According to MACE-MPA-0 (machine-learned potential), monoclinic LuAlGa2O6 (space group Cm) (remark: doubtful: the cell and its end members may not have kept one structure) has a mixing energy relative to AlGa3O6 and Lu3AlO6 in the Cm structure of 14.38 meV atom⁻¹.